Calculated properties

formula, symmetry, case, method, result
ScBN2, P3m1, on the lattice of AlBN2, HSE06, theoretical band gap 2.8 eV
Mo1 Nb1, Cmm2, "-1.5% (001) biaxial strain, out-of-plane dimension fixed", LAK, density of states within about 0.2 eV of the Fermi level 0.626 states/eV per atom